{"formula": "ordered Si3.5Ge0.5C3", "sg": "R3m, #160", "case": "at a pressure of 2 GPa", "xc": "rev-vdW-DF2", "unit-cell edge length a [Å]": 3.058, "c [Å]": 60.76, "crystal density [g/cm³]": 3.454, "mean nearest-neighbour (NN) spacing [Å]": 1.923, "shortest Si–X distance (X in the first shell) [Å]": 1.874, "maximum distance from Si to its first-shell neighbors [Å]": 1.907}
{"formula": "Au2CuSn3", "sg": "P6_3/mmc, #194", "case": "under biaxial strain of -1.5% in the (0001) plane", "xc": "DFT (r2SCAN)", "unit-cell edge length a [Å]": 4.225, "c [Å]": 16.35, "crystal density [g/cm³]": 10.69, "mean nearest-neighbour (NN) spacing [Å]": 2.698, "shortest Cu–X distance (X in the first shell) [Å]": 2.637, "maximum distance from Cu to its first-shell neighbors [Å]": 2.719}